DFT (PBEsol) gives Fe substituting for In in In2S3 (space group R-3c) (1 in 16) (remark: doubtful: two programs disagree under PBEsol) a substitution energy of 1.54 eV.
rMS-RPBEl gives the (101) surface plane of GeSY (space group P4/nmm) (t_film = 10.3 Å) (remark: doubtful) a density of states within about 0.2 eV of the Fermi level of 0.205 states/eV per atom.
DFT (r2SCAN) predicts that the (101) surface of Mn3B2 (space group P4/mbm) (3.8 Å film) has a density of states within about 0.2 eV of the Fermi level of 0.633 states/eV per atom, a spin polarisation near the Fermi level of 4.63 % and a largest spin moment on one atom of 3.516 μB.
BEEF-vdW gives Cu2Al4AsPSe4 (space group C222) a longitudinal speed of sound in a polycrystal of 5.138 km/s, a transverse speed of sound in a polycrystal of 2.790 km/s and an elastic Debye temperature of 328.1 K.
DFT (PBEsol) gives the (11-20) surface plane of AgAl₂AuO₄ (space group P-6m2) (t_film = 4.3 Å) a theoretical smallest direct gap of 0.675 eV.
DFT (r2SCAN) predicts that a lead dopant on an aluminum site in Al₂FeRu (space group Fm-3m) (1 of 16 replaced) has a lattice constant a of 5.945 Å, a mean distance from the doped site to its 8 nearest neighbours of 2.635 Å and a change in volume per atom of 3.809 %.
DFT-LDA gives a bismuth dopant on a sulfur site in braggite (PdPt₃S₄) (1 of 16 replaced) (remark: doubtful: it includes the strain energy of another functional's geometry) a substitution energy of 2.78 eV.
hybrid DFT (HSE06) predicts that Al₅NbRu₆ (space group Immm) has a theoretical band gap of 0.00 eV.
hybrid DFT (HSE06) gives a scandium dopant on a zirconium site in AlPd₉Zr₂ (space group P4/mmm) (1 of 4 replaced) a density of states within about 0.4 eV of the Fermi level of 0.230 states/eV per atom.
DFT (PBEsol) gives Al₂CoCu₇ (space group Pm) a volume of 11.9 Å³ per atom.
DFT (PBEsol) predicts that a neutral molybdenum vacancy (next to 3 C and 3 N) in C₂Mo₃N₂Ti (space group P-6m2) (supercell of 32 atoms) has a density of states within about 0.4 eV of the Fermi level of 0.467 states/eV per atom.
optPBE-vdW gives GeHf₂ (space group I4/mcm) a density of states within about 0.2 eV of the Fermi level of 0.415 states/eV per atom.